DFT results

compound  space group  method  result
PON  Pca2$_1$, no. 29  G0W0 from r2SCAN  calculated direct bandgap E$_g$,dir (G0W0 with SOC) 7.41 eV; calculated energy difference between the lowest direct and fundamental quasiparticle gaps (G₀W₀ including spin–orbit coupling) 0.05 eV
yttrium copper oxide YCuO$_2$  P2/c, no. 13  r2SCAN  E$_f$ -2.57 eV/atom
VBO$_4$  P$\bar{4}$3n, no. 218  r2SCAN  density 1.98 g cm⁻³; decomposition energy (negative if stable) 33 meV/atom; cohesive energy per atom 6.14 eV/atom
MgAl2Se4  I-42m  r2SCAN  r2SCAN electronic dielectric constant 5.01